DFT results

| compound | symmetry | theory | result |
|---|---|---|---|
| Na5AgTe3 | P-62m | PET-OMat-S (machine-learned potential) | formation energy per atom -0.68 eV per atom |
| HfSSe | P3m1 | PBE+D3(BJ) | lattice constant a 3.655 Å; cell length c 5.926 Å; density 7.011 g cm⁻³; average nearest-neighbor distance 2.579 Å; d_min(Hf–first shell) 2.534 Å; maximum distance from Hf to its first-shell neighbors 2.668 Å |